Mg3Cd3Se2Te4 (space group P3m1), Na substituting for Mg (site 2 of 3), 1 in 9; PET-MAD-S 1.6 (machine-learned potential); ΔE<sub>sub</sub> 1.08 eV
Fe<sub>2</sub>AlGe (space group Fm-3m), point defect Zn<sub>Fe</sub>, 1 in 16; DFT (PBEsol); ΔE<sub>sub</sub> 1.35 eV
Sc<sub>6</sub>Cu<sub>5</sub>Zn (space group Cmmm), point defect W<sub>Sc</sub> (next to 7 Cu, 6 Sc and 1 Zn), 1 in 18; WC (remark: doubtful: it includes the strain energy of another functional's geometry); ΔE<sub>sub</sub> 2.11 eV
Mg<sub>2</sub>ScPd (space group Cmcm), point defect Ta<sub>Sc</sub>, 1 in 6; DFT (PBEsol); ΔE<sub>sub</sub> 2.13 eV
Mg<sub>2</sub>HfCu<sub>9</sub> (space group R-3m), point defect Pt<sub>Cu</sub> (site 1 of 3), 1 in 36; WC (remark: doubtful: it includes the strain energy of another functional's geometry); ΔE<sub>sub</sub> -0.97 eV
Fe<sub>2</sub>Co<sub>3</sub>Ge (space group P-3m1), point defect Ni<sub>Fe</sub> (site 2 of 3), 1 in 12; hybrid DFT (HSE06) (remark: doubtful: it includes the strain energy of another functional's geometry); ΔE<sub>sub</sub> 0.99 eV
Sc<sub>6</sub>RuTe<sub>2</sub> (space group P31m), point defect Se<sub>Te</sub>, 1 in 6; PET-OMat-S (machine-learned potential); ΔE<sub>sub</sub> -0.39 eV
MgCd<sub>3</sub>Se<sub>3</sub>Te (space group P3m1), point defect Cl<sub>Se</sub> (site 3 of 3), 1 in 12; DFT-LDA (remark: doubtful: it includes the strain energy of another functional's geometry); ΔE<sub>sub</sub> 0.24 eV
LaPd6Bi (space group P4/mmm), Li substituting for Pd (next to 4 La and 8 Pd), 1 in 24; DFT (PBEsol); ΔE<sub>sub</sub> 0.58 eV
Ge<sub>10</sub>Si<sub>5</sub>C (space group Pm), point defect P<sub>Ge</sub> (site 3 of 10), 1 in 20; hybrid DFT (HSE06); ΔE<sub>sub</sub> -0.04 eV
wurtzite indium arsenide, point defect Ag<sub>In</sub>, 1 in 18; SCAN+rVV10 (remark: doubtful: it includes the strain energy of another functional's geometry); ΔE<sub>sub</sub> 2.02 eV
tricalcium silicate (Ca<sub>3</sub>SiO<sub>5</sub>) (space group P6<sub>3</sub>mc), point defect F<sub>O</sub> (site 3 of 3), 1 in 20; WC (remark: doubtful: it includes the strain energy of another functional's geometry); ΔE<sub>sub</sub> 2.02 eV
TiNb<sub>6</sub>Ga (space group Amm2), point defect Mn<sub>Ti</sub>, 1 in 4; r²SCAN+rVV10; ΔE<sub>sub</sub> 0.88 eV
chalcopyrite copper gallium telluride (space group I-42d), point defect Mo<sub>Cu</sub>, 1 in 16; r²SCAN+rVV10 (remark: doubtful: it includes the strain energy of another functional's geometry); ΔE<sub>sub</sub> 3.35 eV
CaZrIr4Si4 (space group P4/mmm), Pt substituting for Ir, 1 in 12; vdW-DF-cx (remark: doubtful: it includes the strain energy of another functional's geometry); ΔE<sub>sub</sub> 0.09 eV
TlKCl2 (space group R3m), Rb at the K position, 1 in every 7 substituted; DFT (PBEsol); ΔE<sub>sub</sub> 0.05 eV
Sr<sub>4</sub>MgZn<sub>3</sub> (space group Pmm2), point defect Hf<sub>Sr</sub> (next to 2 Mg and 5 Zn), 1 in 16; WC (remark: doubtful: it includes the strain energy of another functional's geometry); ΔE<sub>sub</sub> 1.07 eV
Al<sub>3</sub>B<sub>2</sub>P<sub>4</sub>As (space group Cm), point defect Si<sub>Al</sub> (next to 1 As and 3 P), 1 in 21; hybrid DFT (HSE06) (remark: doubtful: the cell isn't fully relaxed); ΔE<sub>sub</sub> 1.77 eV
Pd<sub>5</sub>AgSi (space group P4/mmm), point defect Mg<sub>Ag</sub>, 1 in 4; DFT (r2SCAN); ΔE<sub>sub</sub> -1.68 eV
Ba<sub>3</sub>In<sub>5</sub> (space group P6<sub>3</sub>/mmc), point defect Ga<sub>In</sub> (3-fold site), 1 in 20; DFT (PBEsol); ΔE<sub>sub</sub> 0.13 eV
MoSi2-type Cr<sub>2</sub>Al, point defect Rh<sub>Cr</sub>, 1 in 18; MACE-MPA-0 (machine-learned potential); ΔE<sub>sub</sub> -0.86 eV
Y<sub>8</sub>CTe<sub>3</sub>S<sub>3</sub> (space group R-3m), point defect P<sub>S</sub>, 1 in 6; DFT (r2SCAN); ΔE<sub>sub</sub> 0.67 eV
rock-salt barium oxide (space group Fm-3m), point defect As<sub>O</sub>, 1 in 16; hybrid DFT (HSE06) (remark: doubtful: it includes the strain energy of another functional's geometry); ΔE<sub>sub</sub> 5.95 eV
Sr<sub>2</sub>Ca<sub>6</sub>Ir (space group Fm-3m), point defect Pt<sub>Ir</sub>, 1 in 4; r²SCAN+SOC (remark: doubtful: it includes the strain energy of another functional's geometry); ΔE<sub>sub</sub> -1.19 eV